- NpBr3 [P63/m], +1.6% biaxial strain in the (0001) plane: PBEsol+U+SOC max. atomic spin moment m$_s$ 3.688 Bohr magnetons, maximum absolute m$_{orb}$ over all atomic sites 2.682 Bohr magnetons
- Cr$_2$V$_5$Hf [I4/mmm, no. 139]: DFT (PBEsol) compression modulus 191 GPa
- TiHfP [P-62m, no. 189], uniaxial strain ∥ [11-20]: -1%: DFT (PBEsol) R at 589 nm 59.32 %, n(589 nm) 2.836, 589 nm extinction coefficient 3.629, n(193 nm) 2.154, 193 nm extinction coefficient 2.103
- Mg$_2$BaSi$_2$O$_7$ [C2/c, no. 15], +4.5% biaxial strain in (001), no Poisson relaxation: DSH calculated bandgap 8.22 eV
- Pd8Sn3 [C2/m]: r2SCAN+D3(BJ)-ATM (remark: doubtful: the average over energy may be far from the value at the Fermi level itself, and can even change the other way) average DOS within approximately ±0.4 eV of the Fermi level 0.389 states/eV per atom
- Ga$_3$Ta$_5$ [I4/mcm, no. 140], (110) plane strained biaxially by +0.8%: DFT (PBEsol) calculated bandgap 0.00 eV
- Nb$_3$TaAs$_2$P$_2$ [C2, no. 5], +4.5% biaxial strain in (001), no Poisson relaxation: PET-OMat-S (machine-learned potential) strain energy per atom 80.91 meV per atom, mean in-plane stress σ$_∥$ (positive = tensile) 15.15 GPa
- RbGaBiH [P3m1]: MACE-MPA-0 (machine-learned potential) formation energy per atom -0.28 eV/atom
- 1T-TiS$_2$ [P-3m1, no. 164], sheared by +1.5% between the [1-100] and [11-20] axes: v2-sregTM average DOS within approximately ±0.2 eV of the Fermi level 0.091 states/eV per atom
- Ga$_2$AgIr$_4$Fe [P4/mmm, no. 123]: SCAN+rVV10 (remark: doubtful: it includes the strain energy of another functional's geometry) formation energy per atom -0.07 eV/atom
- Cu$_2$C$_3$S$_3$ [P-1, no. 2]: DFT (PBEsol) average DOS within approximately ±0.4 eV of the Fermi level 0.222 states/eV per atom
- AlCu$_6$Ti$_5$ [Immm, no. 71]: DFT (r2SCAN) cell volume per atom 14.0 Å^3/atom
- Ga$_2$InZnBa [Imm2, no. 44]: DFT (PBEsol) average DOS within approximately ±0.2 eV of the Fermi level 0.363 states/eV per atom, G$_H$ 30.85 GPa, Young's modulus (Voigt–Reuss–Hill average) 77.11 GPa, Poisson's ratio (Voigt–Reuss–Hill average) 0.249, longitudinal wave speed c$_L$ in a polycrystal 3.744 km/s, v$_t$ (polycrystal) 2.163 km/s
- CdHgBeTe3 [I4mm], at 1 GPa: DFT (PBEsol) cell volume per atom 24.1 Å^3/atom
- AlZnNi$_4$Ti$_2$ [P-3m1, no. 164], uniaxial strain ∥ [1-100]: -3.6%: DFT (PBEsol) calculated bandgap 0.00 eV
- Na3NO3Se [R3c]: DFT (PBEsol) D$_{calc}$ 3.041 g/cm³, ⟨d$_{NN}$⟩ 1.931 angstrom, a 8.268 angstrom, mean Na-site bond distance (CN = 2) 2.322 angstrom